We ran DFT-r2SCAN on PrSO5H (No. 14) and found that its mean Bader charge (Pr) is 2.37 e, its mean Bader charge (H) is 0.59 e, its mean Bader charge (S) is 4.11 e and its mean Bader charge (O) is -1.42 e.

When Zr6MnBi2 (P-62m) is calculated with DFT-r2SCAN, the mean Bader charge (Zr) is 0.90 e, the mean Bader charge (Mn) is -2.00 e and the mean Bader charge (Bi) is -1.71 e.

When Sr2TiRuO6 (I4/m) is calculated with DFT-r2SCAN, the mean Bader charge (Sr) is 1.63 e, the mean Bader charge (Ti) is 2.28 e, the mean Bader charge (Ru) is 1.89 e and the mean Bader charge (O) is -1.24 e.

We ran DFT-r2SCAN on V2MoFe (P4/mmm) and found that its mean Bader charge (V) is 0.72 e, its mean Bader charge (Mo) is -0.68 e and its mean Bader charge (Fe) is -0.75 e.